Simulation summary

| Crystal | Space group | System | Functional | Remark | Result | expt. |
|---|---|---|---|---|---|---|
| Pd$_{3}$NiTi$_{4}$Hf$_{4}$ | Pm, no. 6 | - | r²SCAN | - | theoretical density 9.947 g/cm³; average distance from each atom to its closest neighbor 2.543 Å; a 6.444 Å; length of lattice vector b 4.354 Å; lattice parameter c 7.637 Å; conventional-cell β 90.17 degrees | - |
| Al$_{3}$IrMg$_{2}$ | R$\bar{3}$m, no. 166 | Ir-site Mn (Mn$_\text{Ir}$), 1 in 8 | r²SCAN | - | density of electronic states g(E) within roughly 0.4 eV on either side of the Fermi level 0.347 states/eV per atom; spin polarization near the Fermi level -0.97 %; net spin magnetization integrated over the cell 2.985 Bohr magnetons; highest spin magnetic moment among all atomic sites 3.257 Bohr magnetons | - |
| Hf$_{3}$Ge$_{2}$ | P4/mbm, no. 127 | - | r2SCAN+SOC | - | density of electronic states g(E) within roughly 0.2 eV on either side of the Fermi level 0.609 states/eV per atom | - |
| TiMnO4 | P2/c | - | HSE06 | not the ground state | a 4.406 Å; length of lattice vector b 5.368 Å; lattice parameter c 4.853 Å; theoretical density 4.828 g/cm³; average distance from each atom to its closest neighbor 1.890 Å; conventional-cell β 91.44 degrees | - |
| CaMgGe | P4/nmm | - | PET-OMat-S+D3(BJ) (machine-learned potential) | - | mean atomic volume 22.9 Å³/atom | - |
| ZrCu$_{2}$TeS$_{2}$ | C2/m, no. 12 | - | r²SCAN | - | mean bond length at the Te site for 3-fold coordination 2.712 Å; mean bond length at the S site for 3-fold coordination 2.397 Å | - |
| TiGe$_{3}$O$_{8}$ | Pmmm, no. 47 | Ge-site Sb (Sb$_\text{Ge}$) (site 2 of 3), 1 in 9 | r2SCAN+rVV10 | doubtful | net spin magnetization integrated over the cell 0.000 Bohr magnetons; highest spin magnetic moment among all atomic sites 0.000 Bohr magnetons | - |
| Au$_{2}$Co$_{3}$Ru$_{4}$ | Fmm2, no. 42 | - | PBEsol | not the ground state | mean bond length at the Co site for 12-fold coordination 2.648 Å | - |
| YCo2Ga2 | I4/mmm | (100) surface, 8.0 Å film | HSE06 | - | calculated E$_{g}$ 0.00 eV | - |
| VTeSe$_{4}$ | C2/m, no. 12 | Te-site Bi (Bi$_\text{Te}$), 1 in 6 | rVV10 | - | substitution energy -0.51 eV | - |
| Rh$_{2}$CaGe$_{2}$(100) surface | P4/nmm, no. 129 | 4.2 Å film | LDA | doubtful: it includes the strain energy of another functional's geometry | surface formation energy 1.40 J m-2 | - |
| Sn$_{2}$PtLa$_{2}$(010) surface | C2/m, no. 12 | 9.3 Å film | PET-OMAD-S (machine-learned potential) | - | surface formation energy 1.01 J m-2 | - |
| MgZn3Se2TeS | Cm | - | PBEsol | doubtful | total (electronic + ionic) dielectric constant 9.9 | - |
| Ag4Cu | C2/m | neutral Ag vacancy, 30-atom cell, Cu-rich | LDA | doubtful: it includes the strain energy of another functional's geometry | ΔE$_{f}$ 1.68 eV | - |
| Zn$_{4}$Mg$_{8}$Sr | C2/m, no. 12 | - | HSE06 | doubtful | density of electronic states g(E) within roughly 0.4 eV on either side of the Fermi level 0.328 states/eV per atom | - |
| GaMg$_{3}$Ca$_{2}$ | R$\bar{3}$m, no. 166 | Ga-site Sn (Sn$_\text{Ga}$), 1 in 4 | OFR2 | doubtful: it includes the strain energy of another functional's geometry | substitution energy -0.53 eV | - |
| GaCuU(10$\bar{1}$0) surface | P6$_{3}$/mmc, no. 194 | 4.0 Å film | r²SCAN | - | E$_{vac}$ − E$_{F}$ 4.59 eV | - |
| NaCl-type SrS(110) surface | - | 6.3 Å film | HISS | - | calculated E$_{g}$ (direct) 2.578 eV | bulk SrS (NaCl structure, Fm-3m): smallest direct gap 4.83 eV (2 K, at X) |
| ordered Sn$_{0.4}$Ge$_{0.3}$Si$_{0.3}$ | Cm, no. 8 | Ge-site Bi (Bi$_\text{Ge}$) (site 1 of 3), 1 in 9 | HSE06 | - | density of electronic states g(E) within roughly 0.4 eV on either side of the Fermi level 0.147 states/eV per atom | - |
| AlTa$_{4}$Si(100) surface | I422, no. 97 | 6.2 Å film | r²SCAN | - | density of electronic states g(E) within roughly 0.2 eV on either side of the Fermi level 1.104 states/eV per atom | - |
| CrBa$_{2}$O$_{3}$F(100) surface | P4/nmm, no. 129 | 5.9 Å film | HISS | - | highest spin magnetic moment among all atomic sites 2.531 Bohr magnetons | - |
| Cr$_{5}$MgSe$_{8}$ | I$\bar{4}$m2, no. 119 | Cr-site vanadium (4-fold site), 1 in 10 | HSE06 | - | net spin magnetization integrated over the cell 31 Bohr magnetons; highest spin magnetic moment among all atomic sites 3.916 Bohr magnetons | - |
| La$_{2}$SrO$_{4}$ | Fd$\bar{3}$m, no. 227 | La-site Hf (Hf$_\text{La}$), 1 in 8 | PBEsol | doubtful: the moment doesn't fit the electron count, so bands are partly filled on this k-mesh | net spin magnetization integrated over the cell 0.778 Bohr magnetons; highest spin magnetic moment among all atomic sites 0.034 Bohr magnetons | - |
| Sn$_{2}$Zn$_{2}$Ag$_{4}$S$_{2}$Te$_{5}$I | P1, no. 1 | middle pair | r²SCAN | - | calculated occupied-unoccupied gap 0.112 eV | - |
| Tl$_{2}$PdCl$_{6}$(111) surface | Fm$\bar{3}$m, no. 225 | 11.2 Å film | r²SCAN | - | valence band maximum below the vacuum level 7.29 eV | - |
| SnAu$_{3}$P$_{7}$ | P2$_{1}$/m, no. 11 | Sn-site Al (Al$_\text{Sn}$), 1 in 4 | r²SCAN | - | substitution energy -0.98 eV | - |
| In$_{3}$Pd$_{3}$Mg | R$\bar{3}$m, no. 166 | neutral antisite Mg on the In sublattice (Mg$_\text{In}$), 28-atom cell, from the pure elements | r²SCAN | - | ΔE$_{f}$ -0.32 eV | - |
| MgGeO$_{3}$ ilmenite(10$\bar{1}$1) surface | - | 16.4 Å film | rigid-ion Morse (force field) | - | surface formation energy 1.93 J m-2 | - |
| CaBa$_{2}$F$_{6}$(010) surface | Immm, no. 71 | 8.9 Å film | PBEsol | - | electron affinity 3.34 eV | - |
| WVNbTa | F$\bar{4}$3m, no. 216 | - | HISS+SOC | - | calculated E$_{g}$ 0.00 eV | - |
| LaLiGe$_{2}$ | Pnma, no. 62 | neutral La vacancy defect (Vac$_\text{La}$), 32-atom cell, from the pure elements | PBEsol | - | ΔE$_{f}$ 3.69 eV | - |
| Ti$_{2}$CaO$_{4}$ | Cmcm, no. 63 | Ca-site Hf (Hf$_\text{Ca}$), 1 in 6 | r²SCAN | doubtful: two programs disagree under PBEsol | substitution energy 2.04 eV | - |